crystal & symmetry & method & result \\
\hline
BiAuO$_{2}$ & C2/m, #12 & r2SCAN+D4 & electron effective mass 0.32 m_0 \\
RePtMo2S8 & P-6m2 & HSE06+D3(BJ) & net magnetization 0.08 Bohr magnetons per atom \\